Simulation summary

Task: estimate the DFT-r2SCAN result for TaW (010) (Cmmm, no. 65) (11.6 Å thin film).
Answer: computed energy gap 0.00 eV

Task: estimate the DFT-HSE06 result for a (11-20)-cut slab of ordered GaP0.5Sb0.5 (approximately 8 Å thick, {110} in cubic notation, with bismuth replacing the outermost antimony).
Answer: computed energy gap 1.41 eV

Measurements on bulk Al2O3 (θ, C2/m) find a band gap of 7.4 eV.
Task: estimate the WC result for θ-alumina (100) (C2/m, no. 12) (17.4 Å thin film).
Answer: computed energy gap 4.17 eV

Q: What does vdW-DF-cx give for PtNiZn2 (Pmmm, no. 47)?
A: The computed energy gap is 0.00 eV.